crystal & space group & case & method & remark & result \\
\hline
the reaction SiH3OC(CH3)(CHC(CH3)(O))* → SiH2OC(CH3)(CHC(CH3)(O))* + H* on Ir(100) & - & - & rev-vdW-DF2 & not checked against measurements; a lower, chelated state may have been missed & reaction energy (each species adsorbed separately) -2.05 eV \\
α-cristobalite SiO$_2$(101) slab with 4.9 single Si–OH groups per square nanometer of surface & - & reaction O-B(NMe2)2* + H2O → O-B(NMe2)(OH)* + HNMe2 (co-reactant's ligand exchange; following O-H* + B(NMe2)3 → O-B(NMe2)2* + HNMe2; the grafted B is bonded to one O of the surface), 1.63 nm² supercell & transition-state theory on r2SCAN+rVV10 & this method missed its lab check on barriers; a lower path may exist & log10 of the rate of crossing the barrier in s⁻¹ (from the gas at 1 Torr, per free site, 100 °C) 0.1; log10 of the rate of crossing the barrier in s⁻¹ (from the gas at 1 Torr, per free site, 200 °C) 0.4; log10 of the rate of crossing the barrier in s⁻¹ (from the gas at 1 Torr, per free site, 300 °C) 0.6; log10 of the rate of crossing the barrier in s⁻¹ (from the gas at 1 Torr, per free site, 400 °C) 0.8; log10 of the rate constant of crossing the barrier in s⁻¹ (from the adsorbed state, 100 °C) 1.3; log10 of the rate constant of crossing the barrier in s⁻¹ (from the adsorbed state, 200 °C) 3.6 \\
fluorinated bixbyite In$_2$O$_3$(111) with 3.4 F/nm² & - & ligand transfer F* + Al(C2H5)3 → C2H5* + AlF(C2H5)2, which hands C2H5 to a top In atom (originally bonded to 3 O and 3 F), 1.78 nm² surface cell & rev-vdW-DF2//r2SCAN+rVV10 & not checked against measurements & reaction energy (from the separated reactants to the separated products) -0.27 eV; reaction energy (from the separated reactants to the adsorbed products, before desorption) -2.31 eV; desorption energy of the gaseous product 2.04 eV \\
otherwise hydrogen-covered silicon (110) face & - & band of the Si-H stretch of SiH bonded to three Si (2 modes per cell) beside the reacting site before the step SiH2Cl2(g) → SiH2Cl* + Cl* (at two bonded surface atoms (bare Si and bare Si)), cell area 1.3 nm² & DFT (PBEsol) & - & harmonic wavenumber (intensity-weighted mean) 2082 cm-1 \\
reaction 2 MoOCl4(g) + 8/7 (CH3)2NNH2(g) → Mo2N(s) + 6/7 CO2(g) + 8/7 HCN(g) + 2/7 CO(g) + 1/14 N2(g) + 8 HCl(g) & - & - & RPBE//rev-vdW-DF2 & this method missed its lab check, putting depositions too far uphill & electronic reaction energy 3.54 eV; reaction free energy with each gas at 1 bar (200 °C) -2.13 eV; reaction free energy with each gas at 1 bar (300 °C) -3.11 eV; reaction free energy with each gas at 1 bar (400 °C) -4.11 eV \\
gaseous Ru(acac)2 & - & name: bis(acetylacetonato)ruthenium & binary-encounter-Bethe (BEB) theory on G0W0 levels//ωB97X-D3(BJ) & not checked against measurements & electron-impact ionization rate coefficient (Maxwellian electrons, kT = 2 eV) 1.8e-15 m³/s; electron-impact ionization rate coefficient (Maxwellian electrons, kT = 3 eV) 1.1e-14 m³/s; electron-impact ionization rate coefficient (Maxwellian electrons, kT = 5 eV) 5.9e-14 m³/s; electron-impact ionization rate coefficient (Maxwellian electrons, kT = 10 eV) 2.8e-13 m³/s \\
sinoite (Si$_2$N$_2$O) & - & B-N pair (BSi–NO), charge +2, C1 symmetry, local vibrational mode: the 2nd highest of 2 & DFT (r2SCAN) & the ground state's spin is unsure & share of the mode's kinetic energy (on an N 1.28 Å from the defect's N) 0.44; share of the mode's kinetic energy (on the defect's N) 0.36; share of the mode's kinetic energy (on the defect's B) 0.10; share of the mode's kinetic energy (on an N 1.38 Å from the defect's B) 0.07 \\
β-Ga$_2$O$_3$ & - & N-Sn pair (NO–SnGa), charge +1, spin 1/2, on the Ga site with 6 O at a mean 2.00 Å and the O site with 3 Ga at a mean 1.87 Å, about Cs symmetry, nucleus: O with 3 Ga at 1.82 to 1.95 Å, 2.93 Å from the atom with the most spin, mean of 2 alike & r2SCAN on HSE06 geometries & in a test radical the isotropic part was over 25% off the all-electron value & isotropic ¹⁷O hyperfine coupling a -1.29 MHz; axial ¹⁷O hyperfine coupling b (A∥ = a + 2b) -2.66 MHz \\
ZrHfO$_4$ & Pc & Al-Ga pair (AlZr–GaHf), polar orthorhombic phase, Hf and Zr in alternate (001) planes, charge -2, atom: Ga with 5 O at 1.90 to 2.13 Å, part of the defect & PBEsol ΔSCF on r2SCAN geometries & such values missed their lab check, which had only other elements & core-level Ga 2p binding-energy shift (relative to Ga on Hf's site at charge -1) -0.06 eV \\
La-doped m-HfO$_2$ (P21/c, 12.5% cation substitution, charge-compensating vacancies at 3.12% of O sites, dopants sequentially filling neighboring cation planes normal to the polar-phase b axis) & - & Hf$_{28}$La$_4$O$_{62}$ supercell, zero stress & hybrid DFT (HSE06) & not checked against measurements & calculated band gap (counting any defect levels) 5.06 eV \\
cubic Mo$_3$Si & Pm-3n & vacancy-mediated Fe diffusion, replacing molybdenum, with a molybdenum-site vacancy as its partner & DFT (r2SCAN) & not checked against measurements & solute-vacancy binding energy (positive if they attract) 0.10 eV \\
In-Zn-O in the amorphous phase (In:Zn at. ratio 1:5) & - & O atom (neighbours Zn at 1.99 Å (which has 4 O), Zn at 2.00 Å (4 O), Zn at 2.06 Å (4 O), In at 2.08 Å (5 O)), defect-free, melt-quenched sample 3, broadened by 1 eV, energy scale aligned to the experimental peak of ZnO & LAK with a full core hole on r2SCAN geometries & not checked against measurements; a learned potential made the glass & peak cross-section of the O K-edge absorption (1st of 3 peaks) 0.91 Mb; peak cross-section of the O K-edge absorption (2nd of 3 peaks) 1.11 Mb; peak cross-section of the O K-edge absorption (3rd of 3 peaks) 0.38 Mb \\